Task: estimate the PBEsol on HSE06 geometries result for a pair made of an oxygen monovacancy and nitrogen substituting for oxygen (VO–NO) in rutile GeO2 (charge 0, spin 1/2, about C2v symmetry, nucleus: Ge with 1 N at 1.80 Å and 4 O at 1.82 to 1.93 Å, 3.65 Å from the atom with the most spin, mean of 2 alike) (remark: this charge is never the stable one; the isotropic part lacks core polarization).
Answer: isotropic ⁷³Ge hyperfine constant -71.1 MHz and anisotropic ⁷³Ge hyperfine coupling constant b (A∥ = a + 2b) -3.24 MHz

Q: What does PBEsol on HSE06 geometries give for a pair made of titanium substituting for zirconium and germanium substituting for zirconium (TiZr–GeZr) in monoclinic O2Zr (space group #14) (charge +1, spin 1/2, about C1 symmetry, nucleus: Ge with 5 O at 1.86 to 1.97 Å, part of the defect, 2.82 Å from the atom with the most spin) (remark: a lower, rearranged state exists; the isotropic part lacks core polarization)?
A: The isotropic ⁷³Ge hyperfine constant is 5.12 MHz and the anisotropic ⁷³Ge hyperfine coupling constant b (A∥ = a + 2b) is 0.13 MHz.

Task: estimate the HSE result for C on Ge's site next to N on Ge's site in diamond-cubic Ge (space group Fd-3m) (at the measured lattice, charge 0, spin 1/2, about C3v symmetry, nucleus: Ge with 4 Ge at 2.44 to 2.50 Å, 3.88 Å from the atom with the most spin, mean of 6 alike) (remark: the isotropic part lacks core polarization).
Answer: isotropic ⁷³Ge hyperfine constant -3.63 MHz and anisotropic ⁷³Ge hyperfine coupling constant b (A∥ = a + 2b) -0.47 MHz

Q: What does HSE give for Sn on Ge's site next to a vacancy of Si in zinc-blende SiGe (space group F-43m) (an ordered alloy, charge 0, spin 1, about C3v symmetry, nucleus: Ge with 4 Si at 2.39 to 2.41 Å, 4.01 Å from the atom with the most spin, mean of 6 alike) (remark: the ground state is unsure; probably depends on the cell's size; the isotropic part lacks core polarization)?
A: The isotropic ⁷³Ge hyperfine constant is -2.40 MHz and the anisotropic ⁷³Ge hyperfine coupling constant b (A∥ = a + 2b) is -0.94 MHz.

Q: What does r²SCAN on HSE06 geometries give for Ge on Mg's site in MgO (space group Fm-3m) (charge +1, spin 1/2, about Oh symmetry, nucleus: Ge with 6 O at 2.07 to 2.11 Å, part of the defect and with the most spin) (remark: this charge is never the stable one; the isotropic part lacks core polarization)?
A: The isotropic ⁷³Ge hyperfine constant is -1462 MHz and the anisotropic ⁷³Ge hyperfine coupling constant b (A∥ = a + 2b) is 0.00 MHz.

Q: What does PBEsol on HSE06 geometries give for a pair made of germanium substituting for silicon and boron substituting for carbon (GeSi–BC) in 4H-CSi (4H polytype, charge +1, spin 1, on the hexagonal site of Si and the quasi-cubic site of C, about C1 symmetry, nucleus: Ge with 3 C at 1.94 to 1.96 Å and 1 B at 2.04 Å, part of the defect, 2.04 Å from the atom with the most spin) (remark: the ground state is unsure; the isotropic part lacks core polarization)?
A: The isotropic ⁷³Ge hyperfine constant is 0.43 MHz and the anisotropic ⁷³Ge hyperfine coupling constant b (A∥ = a + 2b) is -3.21 MHz.

Task: estimate the PBEsol on HSE06 geometries result for a pair made of magnesium substituting for silicon and germanium substituting for silicon (MgSi–GeSi) in beta-N4Si3 (space group #176) (charge -1, spin 1/2, about Cs symmetry, nucleus: Ge with 4 N at 1.81 to 1.82 Å, part of the defect, 1.82 Å from the atom with the most spin) (remark: the isotropic part lacks core polarization).
Answer: isotropic ⁷³Ge hyperfine constant 11.7 MHz and anisotropic ⁷³Ge hyperfine coupling constant b (A∥ = a + 2b) 0.39 MHz